[DFT-r2SCAN] ScHf3C3N (space group I4mm): magnetic moment = 0.00 μB per atom